Y₃Mg₃Rh₂Zn [No. 189] by r²SCAN → elastic constant (C11) 105 GPa, elastic constant (C12) 56.5 GPa, elastic constant (C13) 63.8 GPa, elastic constant (C33) 101 GPa, elastic constant (C44) 38.0 GPa
Bi₂CuSnSe₅ [No. 36] by r²SCAN+rVV10 → elastic constant (C11) 80.8 GPa, elastic constant (C12) 32.1 GPa, elastic constant (C13) 21.4 GPa, elastic constant (C22) 61.8 GPa, elastic constant (C23) 21.5 GPa, elastic constant (C33) 48.7 GPa
YPd₂Ga₅ [No. 71] by r²SCAN → elastic constant (C44) 26.6 GPa, elastic constant (C55) 29.7 GPa, elastic constant (C66) 34.0 GPa
MgPd₉Ga₂ [No. 123] by r²SCAN → elastic constant (C11) 188 GPa, elastic constant (C12) 148 GPa, elastic constant (C13) 153 GPa, elastic constant (C33) 190 GPa, elastic constant (C44) 68.3 GPa, elastic constant (C66) 67.2 GPa
CsRbCu₂S₂ [No. 11] by r²SCAN+rVV10 → elastic constant (C46) -2.1 GPa
V₆Mo [No. 12] by r²SCAN → elastic constant (C46) -17.6 GPa
YHg₂ [No. 191] by r²SCAN → elastic constant (C11) 149 GPa, elastic constant (C12) 65.2 GPa, elastic constant (C13) 43.6 GPa, elastic constant (C33) 89.5 GPa, elastic constant (C44) 28.1 GPa
Pr₂Cu₂O₅ [No. 55] by r²SCAN → elastic constant (C11) 144 GPa, elastic constant (C12) 119 GPa, elastic constant (C13) 116 GPa, elastic constant (C22) 214 GPa, elastic constant (C23) 86.8 GPa, elastic constant (C33) 306 GPa
Ca2HfO4 [Pbca] by r²SCAN → elastic constant (C11) 206 GPa, elastic constant (C12) 105 GPa, elastic constant (C13) 87.8 GPa, elastic constant (C22) 230 GPa, elastic constant (C23) 104 GPa, elastic constant (C33) 207 GPa
La₄MgAg₃ [No. 47] by r²SCAN → elastic constant (C11) 64.5 GPa, elastic constant (C12) 42.3 GPa, elastic constant (C13) 42.6 GPa, elastic constant (C22) 73.7 GPa, elastic constant (C23) 24.6 GPa, elastic constant (C33) 77.0 GPa
Ca₈Mn₃N₈ [No. 12] by r²SCAN → elastic constant (C11) 114 GPa, elastic constant (C12) 45.0 GPa, elastic constant (C13) 49.2 GPa, elastic constant (C22) 175 GPa, elastic constant (C23) 54.2 GPa, elastic constant (C33) 139 GPa
Au₅Ge [No. 65] by r²SCAN (remark: elastically unstable) → elastic constant (C44) -5.7 GPa, elastic constant (C55) 1.6 GPa, elastic constant (C66) 10.6 GPa
Sc₂Ir₅Sn [No. 55] by r²SCAN → elastic constant (C44) 148 GPa, elastic constant (C55) 154 GPa, elastic constant (C66) 73.0 GPa
Ca2GaBiP [P21/m] by r²SCAN+rVV10 (remark: elastically unstable) → elastic constant (C46) 10.7 GPa
cadmium metavanadate [No. 12] by r²SCAN → elastic constant (C44) 51.1 GPa, elastic constant (C55) 30.2 GPa, elastic constant (C66) 20.4 GPa, elastic constant (C15) -22.2 GPa, elastic constant (C25) -4.4 GPa, elastic constant (C35) -24.3 GPa
CsSb₂S₄ [No. 2] by r²SCAN+rVV10 → elastic constant (C11) 28.3 GPa, elastic constant (C12) 14.6 GPa, elastic constant (C13) 14.7 GPa, elastic constant (C22) 54.6 GPa, elastic constant (C23) 19.4 GPa, elastic constant (C33) 39.8 GPa
Sc₂Co₃Ga [No. 166] by r²SCAN → elastic constant (C11) 239 GPa, elastic constant (C12) 97.5 GPa, elastic constant (C13) 65.3 GPa, elastic constant (C33) 195 GPa, elastic constant (C44) 47.5 GPa, elastic constant (C14) 10.1 GPa
MgZrZn₆ [No. 38] by r²SCAN → elastic constant (C11) 184 GPa, elastic constant (C12) 64.9 GPa, elastic constant (C13) 42.1 GPa, elastic constant (C22) 141 GPa, elastic constant (C23) 58.9 GPa, elastic constant (C33) 156 GPa
PdSbSe₄ [No. 12] by r²SCAN+rVV10 → elastic constant (C11) 35.9 GPa, elastic constant (C12) 21.8 GPa, elastic constant (C13) 31.3 GPa, elastic constant (C22) 103 GPa, elastic constant (C23) 39.5 GPa, elastic constant (C33) 86.6 GPa
Ba₂InAlO₅ [No. 74] by r²SCAN → elastic constant (C11) 231 GPa, elastic constant (C12) 59.2 GPa, elastic constant (C13) 75.5 GPa, elastic constant (C22) 157 GPa, elastic constant (C23) 85.0 GPa, elastic constant (C33) 216 GPa
B11 ZrAg by r²SCAN → elastic constant (C11) 160 GPa, elastic constant (C12) 51.3 GPa, elastic constant (C13) 88.5 GPa, elastic constant (C33) 123 GPa, elastic constant (C44) 57.1 GPa, elastic constant (C66) 24.5 GPa
NbPtB [No. 63] by r²SCAN → elastic constant (C44) 180 GPa, elastic constant (C55) 214 GPa, elastic constant (C66) 185 GPa
In₃SbO₇ [No. 63] by r²SCAN → elastic constant (C44) 60.9 GPa, elastic constant (C55) 111 GPa, elastic constant (C66) 48.0 GPa
Y₃Zr₃IrTe₂ [No. 189] by r²SCAN → elastic constant (C11) 141 GPa, elastic constant (C12) 59.3 GPa, elastic constant (C13) 59.5 GPa, elastic constant (C33) 116 GPa, elastic constant (C44) 67.0 GPa